Computed values

1. MgCdZn2Se4 (space group R3m): HSE computed E_gap 2.03 eV
2. Tl2OsO5 (space group Pnma): HSE computed E_gap 1.82 eV
3. AlTiGeO4(AsO4) (space group P31): HSE computed E_gap 5.71 eV
4. CuGa2TaN4 (space group Pmn21): DD-r2SCANH with spin-orbit coupling computed E_gap 2.50 eV
5. BiSbTeS2 (space group Pnma): HSE computed E_gap 1.39 eV
6. Li4BaZn (space group Pmmm): r²SCAN computed E_gap 0.00 eV
7. Ag2Hg2SiSe3S2 (space group P21): G0W0 with spin-orbit coupling computed E_gap 1.36 eV
8. wurtzite boron phosphide: HSE06 with spin-orbit coupling computed E_gap 1.67 eV; vs observed: BP (F-43m): band gap = 2.1 eV (indirect)
9. La2O2(O2) (space group P3121): r²SCAN computed E_gap 3.95 eV
10. ordered Hg0.25Zn0.75Te (space group I-42m): HSE computed E_gap 1.55 eV
11. KTi9Nb3Al2Sn2Bi2 (space group C2/m): r²SCAN computed E_gap 0.00 eV
12. CaCdTe2 (space group R-3m): G0W0 with spin-orbit coupling computed E_gap 2.36 eV